fluorinated wurtzite ZnO(10-10), with 11.9 F per nm², O atom (in C5H7O2; bonded to C, and to 2 Zn of the surface) of reacted acetylacetone (enol) (split into C5H7O2 (on Zn) and H (on O)), coverage 0.75 per nm² | PBEsol ΔSCF on r2SCAN+rVV10 geometries (remark: its lab check passed, but had no case like this; the surface is metastable, as it has a lower form; other products may be lower) | O 1s BE (vs. E_vac of the adsorbate-free surface, one-point calibration to experiment) 538.03 eV | binding energy offset of the oxygen 1s photoemission peak from the substrate's own peak 0.84 eV
hydroxylated α-Al₂O₃ (0001) facet with bridge-bonded OH at a surface concentration of 15.3/nm², O atom (bonded to C and Nb; accepting 2 H bonds from O; one of 5 alike) of intact adsorbed Nb(OEt)5, surface concentration Γ = 0.73 nm⁻² | PBEsol ΔSCF on r2SCAN+rVV10 geometries (remark: its lab check passed, but had no case like this) | O 1s BE (vs. E_vac of the adsorbate-free surface, one-point calibration to experiment) 535.77 eV | binding energy offset of the oxygen 1s photoemission peak from the substrate's own peak 1.43 eV
hydroxylated (010) face of beta-Ga₂O₃ bearing 5.8 terminal and 5.8 bridging OH groups per square nanometer, surface O atom (bonded to 2 Ga, and to Ti of the adsorbate; 1.8 Å below the adsorbate-free surface's top heavy atom) beside the adsorbed product of the step O-H* + Ti(OiPr)4 → O-Ti(OiPr)3* + iPrOH, surface concentration Γ = 0.73 nm⁻² | HSE06 ΔSCF on r2SCAN+rVV10 geometries (remark: its lab check passed, but had no case like this; the product may have lower forms) | O 1s BE (vs. E_vac of the adsorbate-free surface, one-point calibration to experiment) 535.69 eV | binding energy offset of the oxygen 1s photoemission peak from the substrate's own peak -0.07 eV
hydroxylated monoclinic HfO₂(001) surface (7.6 bridging OH/nm²), surface O atom (bonded to H and 2 Hf, and to Si of the adsorbate; 0.2 Å above the adsorbate-free surface's top heavy atom) beside the adsorbed product of the step O-H* + Si2Cl6 → O-Si(SiCl3)Cl2* + HCl (SiCl3 = trichlorosilyl), surface concentration Γ = 0.95 nm⁻² | r2SCAN ΔSCF on r2SCAN+rVV10 geometries (remark: its lab check passed, but had no case like this; the product may have lower forms) | O 1s BE (vs. E_vac of the adsorbate-free surface, one-point calibration to experiment) 537.87 eV | binding energy offset of the oxygen 1s photoemission peak from the substrate's own peak 2.57 eV | initial-state part of BE(O 1s) − BE(substrate O 1s) 1.59 eV | final-state (screening) contribution to the O 1s binding energy shift from the substrate line 0.98 eV
clean MgO(100) slab, O atom (bonded to C, and to Mg of the surface; one of 2 alike) of intact adsorbed CoCp(CO)2, surface concentration Γ = 0.71 nm⁻² | r2SCAN ΔSCF on r2SCAN+rVV10 geometries (remark: its lab check passed, but had no case like this; less sure, as electrons probably drifted into a level that the hole pulls down) | O 1s BE (vs. E_vac of the adsorbate-free surface, one-point calibration to experiment) 538.70 eV | binding energy offset of the oxygen 1s photoemission peak from the substrate's own peak 4.83 eV | final-state (screening) contribution to the O 1s binding energy shift from the substrate line 0.07 eV
clean rutile TiO₂(110), O atom (in C2H3O2; bonded to C, and to Ti of the surface; one of 2 alike) of reacted acetic acid (split into C2H3O2 (on Ti) and H (on O)), surface concentration Γ = 0.87 nm⁻² | HSE06 ΔSCF on r2SCAN+rVV10 geometries (remark: other products may be lower) | O 1s BE (vs. E_vac of the adsorbate-free surface, one-point calibration to experiment) 537.93 eV | binding energy offset of the oxygen 1s photoemission peak from the substrate's own peak 1.78 eV
clean diamond(100) in the symmetric-dimer (2×1) structure, O atom (bonded to C, and to C of the surface; accepting an H bond from O) of intact adsorbed acetylacetone (enol), surface concentration Γ = 0.99 nm⁻² | r2SCAN ΔSCF on r2SCAN+rVV10 geometries (remark: at best metastable, as a reacted form is lower) | O 1s BE (vs. E_vac of the adsorbate-free surface, one-point calibration to experiment) 537.98 eV
Si(100)-(2×1):H,OH with one of each on every dimer and all OH along the same edge of the row, surface O atom (bonded to H and Si, and to Ta of the adsorbate; donating an H bond to O; 0.1 Å below the adsorbate-free surface's top heavy atom) beside intact adsorbed TaF5, surface concentration Γ = 0.85 nm⁻² | PBEsol ΔSCF on r2SCAN+rVV10 geometries (remark: its lab check passed, but had no case like this; the surface is metastable, as it has a lower form) | O 1s BE (vs. E_vac of the adsorbate-free surface, one-point calibration to experiment) 537.47 eV
clean monoclinic ZrO₂(-111) surface, surface O atom (bonded to 2 Zr, and to Ta of the adsorbate; 0.1 Å above the adsorbate-free surface's top heavy atom) beside intact adsorbed TaCl5, surface concentration Γ = 0.75 nm⁻² | PBEsol ΔSCF on r2SCAN+rVV10 geometries (remark: its lab check passed, but had no case like this) | O 1s BE (vs. E_vac of the adsorbate-free surface, one-point calibration to experiment) 535.90 eV | binding energy offset of the oxygen 1s photoemission peak from the substrate's own peak 0.56 eV
hydroxylated (111) surface of bixbyite-type Y₂O₃ with a bridging OH coverage of 3.1 nm⁻², surface O atom (bonded to H and Y, and to Al of the adsorbate; 1.0 Å above the adsorbate-free surface's top heavy atom) beside the adsorbed product of the step O-H* + AlMe3 → O-AlMe2* + CH4, surface concentration Γ = 0.52 nm⁻² | PBEsol ΔSCF on r2SCAN+rVV10 geometries (remark: its lab check passed, but had no case like this; the product may have lower forms) | O 1s BE (vs. E_vac of the adsorbate-free surface, one-point calibration to experiment) 536.03 eV | binding energy offset of the oxygen 1s photoemission peak from the substrate's own peak 2.88 eV
(101) face of alpha-cristobalite SiO₂ carrying 4.9 hydroxyls per square nanometre as single silanols, surface O atom (bonded to H and Si, and to W of the adsorbate; donating an H bond to O; 0.1 Å below the adsorbate-free surface's top heavy atom) beside the adsorbed product of the step O-WCl3(OH)* + H2O → O-WCl2(OH)2* + HCl (earlier: WCl5 binds at O-H and loses Cl as HCl, then H2O replaces the grafted group's Cl with OH, releasing HCl), surface concentration Γ = 0.61 nm⁻² | r2SCAN ΔSCF on r2SCAN+rVV10 geometries (remark: its lab check passed, but had no case like this; the product may have lower forms) | O 1s BE (vs. E_vac of the adsorbate-free surface, one-point calibration to experiment) 539.50 eV | binding energy offset of the oxygen 1s photoemission peak from the substrate's own peak 1.53 eV | initial-state part of BE(O 1s) − BE(substrate O 1s) 1.48 eV | final-state (screening) contribution to the O 1s binding energy shift from the substrate line 0.05 eV
(001)-oriented monoclinic HfO₂ between (001)-oriented TaN electrodes, O atom (bonded to 1 Al at 1.81 Å and 2 Hf at 1.96 to 2.12 Å; bonded to the added Al; 2.0 Å into the monoclinic HfO2(001) from the electrode's outer plane) at Al on Ta's site (0.3 Å outside the electrode's outer plane) in a stack | PBEsol ΔSCF on r2SCAN geometries (remark: atoms' shifts narrowly missed their lab check; one small model of the interface; the stack has a lower, rebuilt form; includes a wider rearrangement of the stack; the oxide's binding energies are probably too high) | O 1s BE (vs. EF, calibrated to one measured line) 532.05 eV